TeSe [P1] by DFT-r2SCAN → electron-phonon coupling strength calculated with r2SCAN at a hole concentration of 0.1 per atom 0.49, r2SCAN ω$_{ln}$ for hole doping of 0.1 per atom 8.0 meV, T$_c$ (anisotropic, r2SCAN, 0.1 holes/atom) 0.9 K, SC transition temperature (r2SCAN, hole-doped, 0.1 h⁺/atom) 0.9 K
AlGe$_2$As [Pmm2] by DFT-r2SCAN → total magnetic moment per atom 0.00 μB/atom
chalcopyrite zinc germanium diarsenide, wavelength: 630, thickness: 500, diameter: 5, bias: 0, gap: HSE06, bands: semilocal, shift: 0.16 by HSE06, with r2SCAN's spin-orbit correction and a shift set by hand (remark: with an input set by hand) → calculated photodiode E$_g$ 1.12 eV
BaLa$_2$ZnS$_5$ [I4/mcm] by DFT-PBEsol → shear modulus 35 GPa, Young's modulus E 88 GPa